| Compound | Functional | Remark | BDE(0 K) [eV] |
|---|---|---|---|
| the gas-phase dissociation SnOBr → SnO + Br | ωB97M-V//ωB97X-D3(BJ) | not checked against measurements | 1.40 |